Task: estimate the r²SCAN result for the fcc Cu Σ13(320)/[001] STGB.
Answer: smallest distance between two Cu atoms 2.27 Å